{"formula": "CrKTe2", "sg": "R-3m, no. 166", "xc": "GGA-PBEsol", "polycrystalline shear modulus in the Voigt-Reuss-Hill approximation [GPa]": 21.79, "E_VRH [GPa]": 54.74, "largest atomic spin magnetic moment [μ_B]": 3.061, "VRH Poisson's ratio": 0.256, "longitudinal wave velocity of the polycrystalline aggregate [km s⁻¹]": 3.616, "transverse sound velocity v_t of the polycrystalline aggregate [km s⁻¹]": 2.071}